compound & symmetry & theory & result \\
\hline
ordered Ba0.5Sr0.5Al2S2Se2 & C222 & DFT-r2SCAN & static k value 8.3 \\
ordered Cd0.25Hg0.25Zn0.5Te & P-4m2 & PBEsol+D3 & electron effective mass m* 0.06 m_0 \\
Cs2K2ZnBi2 & R-3m & SOGGA & θ_D from elastic constants 105.5 K \\
Ca3BiBrCl2 & P4/mmm & vdW-DF2 & wavenumber of the lowest-lying optical phonon at the Brillouin zone centre (negative if imaginary) -26.14 cm^-1 \\
Al2Ru & Cmcm & DFT-r2SCAN & cell volume per atom 13.7 A^3/atom \\
ordered Zn0.5Cd0.5Te & Cm & DFT-r2SCAN & highest phonon frequency at q = 0 for the cell used in the calculation 174.1 cm^-1 \\
Be4CsP3 & P4/mmm & MACE-MPA-0 (machine-learned potential) & formation energy -0.35 eV/atom \\
Pb3HgSeTe3 & Amm2 & DFT-r2SCAN & electron effective mass m* 0.23 m_0 \\